Simulation summary

tetragonal BaTiO3(001) film (space group P4mm) between two short-circuited RuO2-terminated SrRuO3(001) electrodes, 17 cation planes thick, ending in BaO, cubic perovskite SrRuO3 strained to fit the film, abrupt single-domain model, with Pb in place of all the outermost cations at its top interface, polarized away from the top interface, planes counted from the interface that the polarization points away from
functional: r2SCAN+rVV10
remark: not checked against measurements
out-of-plane polar cation-anion offset in cation plane 13: 0.08 Å
out-of-plane polar cation-anion offset in cation plane 14: 0.10 Å
out-of-plane polar cation-anion offset in cation plane 15: 0.08 Å
out-of-plane polar cation-anion offset in cation plane 16: 0.09 Å
out-of-plane polar cation-anion offset in cation plane 17: 0.11 Å

tetragonal PbTiO3(001) film (space group P4mm) between two short-circuited RuO2-terminated SrRuO3(001) electrodes, 17 cation planes thick, ending in PbO, cubic perovskite SrRuO3 strained to fit the film, abrupt single-domain model, with Sr in place of all the outermost cations at its top interface, polarized toward the top interface, planes counted from the interface that the polarization points away from
functional: r2SCAN+rVV10
remark: not checked against measurements
out-of-plane polar cation-anion offset in cation plane 13: 0.23 Å
out-of-plane polar cation-anion offset in cation plane 14: 0.19 Å
out-of-plane polar cation-anion offset in cation plane 15: 0.23 Å
out-of-plane polar cation-anion offset in cation plane 16: 0.15 Å
out-of-plane polar cation-anion offset in cation plane 17: 0.23 Å